| formula | space group | theory | remark | theoretical band gap [eV] |
|---|---|---|---|---|
| BaNdGaO4 | P212121 | HSE06 | 4f levels left out | 5.5 |